DFT results

Formula  Symmetry  Case  Theory  Remark  Energy of formation [eV]
Ag14 Ga1 Sn1  Amm2, orthorhombic  neutral vacant silver site (Va_Ag) (site 1 of 7), relative to the pure elements, supercell of 32 atoms  rVV10  doubtful: it includes the strain energy of another functional's geometry  0.68
Ge7 Sn1  C2/m, monoclinic  neutral vacant germanium site (Va_Ge) (site 5 of 5), supercell of 32 atoms, under germanium-rich conditions  PBEsol  doubtful: a label or description may not fit the structure that was computed  1.68
Cl1 H3 K4  Cmmm, orthorhombic  neutral vacant potassium site (Va_K) (next to 1 Cl and 5 H), relative to the pure elements, supercell of 48 atoms  HSE06  doubtful: it includes the strain energy of another functional's geometry  3.67
As2 In4 P1 Sb1  P-42m, tetragonal  neutral indium antisite on the phosphorus site (In_P), relative to the pure elements, supercell of 32 atoms  r²SCAN  -  2.00
Ga6NP5  P3m1  neutral P vacancy (site 5 of 5), 48-atom cell, from the pure elements  PBEsol  -  2.92
Hf1 Mo1 Sb4  Cm, monoclinic  neutral molybdenum antisite on the hafnium site (Mo_Hf), relative to the pure elements, supercell of 48 atoms  HSE06  -  1.85
Al1 Cu7  Fm-3m, cubic  neutral vacant copper site (Va_Cu) (next to 2 Al and 10 Cu), supercell of 32 atoms, under copper-rich conditions  PBEsol  -  1.22
YPd3Se4  Pm-3n  neutral H interstitial, 32-atom cell, from the pure elements  HSE06  doubtful: it includes the strain energy of another functional's geometry  1.92
Si8 Ta2 Ti1 V1  C2, monoclinic  neutral vacant silicon site (Va_Si) (next to 2 Si, 4 Ta and 2 Ti), relative to the pure elements, supercell of 36 atoms  PBEsol  -  -0.08
Hf3S2SeTe3  Cm  neutral Te-on-S antisite (site 2 of 2), 27-atom cell, from the pure elements  HSE06+D3(BJ)  doubtful: it includes the strain energy of another functional's geometry  1.17
Pb6 Se5 Te1  Pmmm, orthorhombic  neutral vacant lead site (Va_Pb) (site 4 of 4), relative to the pure elements, supercell of 24 atoms  PBEsol  -  2.23
Ge2 Mo1 Si6 W3  C2/m, monoclinic  neutral tungsten antisite on the germanium site (W_Ge), relative to the pure elements, supercell of 36 atoms  r2SCAN+SOC  doubtful: it includes the strain energy of another functional's geometry  2.77
In1 Pd2 Si1 Sr1  P4/nmm, tetragonal  neutral interstitial palladium (Pd_i), relative to the pure elements, supercell of 30 atoms  PBEsol  -  0.80
In2PSb  P1  neutral In-on-Sb antisite (site 1 of 2), 32-atom cell, from the pure elements  optPBE-vdW  doubtful: it includes the strain energy of another functional's geometry  1.30
Cu1 Ta3  Pm-3n, cubic  neutral vacant copper site (Va_Cu), supercell of 32 atoms, under tantalum-rich conditions  PBEsol  -  3.46
Cu2 Y1 Zn1  Pnma, orthorhombic  neutral vacant copper site (Va_Cu) (9-fold site), relative to the pure elements, supercell of 32 atoms  r2SCAN+D3(BJ)  -  0.74
Pt1 S2  Fd-3m, cubic  neutral sulfur antisite on the platinum site (S_Pt), supercell of 24 atoms, under sulfur-rich conditions  r²SCAN  -  1.57
Cu6InSi  Pmm2  neutral Cu vacancy (site 1 of 4), 32-atom cell, from the pure elements  optPBE-vdW  doubtful: it includes the strain energy of another functional's geometry  0.35
As2 Hf1 Sb2 Zr3  P3m1, trigonal  neutral interstitial antimony (Sb_i), relative to the pure elements, supercell of 32 atoms  r²SCAN  -  4.53
Sb2 Sc2 Y1 Zr1  I4mm, tetragonal  neutral vacant antimony site (Va_Sb) (next to 4 Sc, 4 Y and 1 Zr), relative to the pure elements, supercell of 30 atoms  TM  doubtful: it includes the strain energy of another functional's geometry  4.41
Fe2 Sn1 Ta1  Fm-3m, cubic  neutral vacant tin site (Va_Sn), relative to the pure elements, supercell of 32 atoms  PBEsol  not the ground state  2.94
Ag1 Ca2 Zn5  P2_1/m, monoclinic  neutral interstitial silver (Ag_i), relative to the pure elements, supercell of 32 atoms  r2SCAN+SOC  -  0.42
Au1 Cu5 Pt6  Immm, orthorhombic  neutral vacant copper site (Va_Cu) (site 2 of 3), relative to the pure elements, supercell of 36 atoms  r²SCAN  -  1.48
Sr2Mg4SnGe3  P-4m2  neutral Mg vacancy (site 3 of 3), 30-atom cell, from the pure elements  BEEF-vdW  doubtful: it includes the strain energy of another functional's geometry  0.25
Sc5Ga2Te  Fmmm  neutral Sc vacancy (12-fold site), 32-atom cell, from the pure elements  PBEsol  -  1.69
CaCu12  C2/m  neutral Cu vacancy (site 1 of 3), 26-atom cell, Ca-rich  r²SCAN  -  1.09
Ag1 Au3 In3 Pd2  P-62m, hexagonal  neutral indium antisite on the gold site (In_Au), relative to the pure elements, supercell of 27 atoms  HSE06  doubtful: it includes the strain energy of another functional's geometry  -0.19
Ge1 Pd9 Zr2  P4/mmm, tetragonal  neutral zirconium antisite on the palladium site (Zr_Pd) (site 4 of 4), relative to the pure elements, supercell of 24 atoms  HSE06  doubtful: it includes the strain energy of another functional's geometry  0.50
Al3 Ga1 In2 Sb6  P-4m2, tetragonal  neutral vacant indium site (Va_In), relative to the pure elements, supercell of 24 atoms  HSE06  doubtful: it includes the strain energy of another functional's geometry  3.28
Mo3VSe4Te4  P1  neutral Te vacancy (site 3 of 4), 24-atom cell, from the pure elements  optPBE-vdW  doubtful: it includes the strain energy of another functional's geometry  1.99
CdHg3Zn3Te7  R3m  neutral Te vacancy (site 2 of 7), 42-atom cell, from the pure elements  PBEsol  -  1.69
Pd3 Pt1 Sr2  R-3m, rhombohedral  neutral vacant palladium site (Va_Pd), relative to the pure elements, supercell of 24 atoms  HSE06  doubtful: it includes the strain energy of another functional's geometry  1.91